Calculated properties

Q: What does the Wannier-Mott model (on r²SCAN's masses and permittivity) give for cubic GaIn3O6 (#206) (remark: by the Wannier-Mott model)?
A: The theoretical electron–hole binding energy counted in the optical gap E_opt is 0.15 eV.

Q: What does DFT-r2SCAN give for tetragonal Co2YB2 (#139)?
A: The rms Fermi velocity is 5.34 10⁵ m/s, the intraband plasma frequency for a-axis polarisation is 3.90 eV, the b-axis plasma frequency is 3.90 eV and the plasma energy along the c direction is 5.07 eV.

Q: What does DFT-r2SCAN give for a (100)-oriented tetragonal RuZr3 surface (#121)?
A: The electron work function is 3.50 eV.

Task: estimate the MPB, on r²SCAN with the gap of HSE06 result for cubic Zn8TeSe7 (#216).
Answer: lower wavelength bound of a waveguide's anomalous-dispersion regime 817 nm